DFT results

Al2InN3 (Cmc21, No. 36), Zn replacing Al (ZnAl) (site 2 of 2), 1 in 8 / DFT (LDA) (remark: doubtful) / total magnetization of the cell 0.173 Bohr magnetons / maximum atom-resolved spin moment 0.030 Bohr magnetons
CMoNNb (P3m1, No. 156) / PET-MAD-S 1.6 (machine-learned potential) / compression modulus 269 GPa
GaIn5Te6, 2D sheet / rSCAN / electron affinity χ 3.94 eV
α-N4Si3, C replacing N (CN) (site 1 of 4), 1 in 16 / revPBE / total magnetization of the cell 1 Bohr magnetons / maximum atom-resolved spin moment 0.232 Bohr magnetons
ordered PdTe0.75S1.25 (R3, No. 146) / DFT-PBE (remark: doubtful) / Te–neighbour distance averaged over the 4 closest atoms 2.643 Å
AsIn3PSb (Imm2, No. 44) / SevenNet-0 (machine-learned potential) / formation energy from the elements -0.16 eV atom⁻¹
Ca2P (R-3m), O substituting for P, under -1% of biaxial strain in the (0001) plane, 25% O / DFT-PBEsol / density of electronic states g(E) within roughly 0.4 eV on either side of the Fermi level 0.509 states/eV per atom
Co2Fe3Ni(11-20) slab (P-3m1, No. 164), 8.0 Å film / DFT-PBE / E_vac − E_F 4.78 eV